Simulation summary

WC run on Sr3SSe2 (010) surface in Immm, No. 71, film thickness 6.1 Å finished: ionization potential = 4.2 eV
hybrid DFT (HSE06) run on Zn3GaO4 in I-42m, No. 121, cobalt-for-gallium substitution (Co_Ga), 1-in-4 replacement finished: near-Fermi-level density of states (DOS, window half-width ≈ 0.4 eV) = 0.077 states/eV per atom, spin polarisation of the electronic states near the Fermi level = -0.85 %, M_tot per cell = 2.989 μ_B, highest spin moment of any atom = 2.595 μ_B
hybrid DFT (HSE06) run on K3YB2O6 in Pnnm, Cl substituting for O (site 2 of 2), 1 in 24 finished: computed widest gap in the density of states around EF = 4.201 eV, M_tot per cell = 1 μ_B, highest spin moment of any atom = 0.011 μ_B
PBEsol+DMFT run on FeCo6P4 in P-6m2, No. 187, neutral cobalt vacancy (V_Co) (4-fold site), 33-atom supercell (remark: not the ground state) finished: max. long-lived d moment (PM state) = 2.359 μ_B, largest instantaneous d-shell moment m_inst = 2.592 μ_B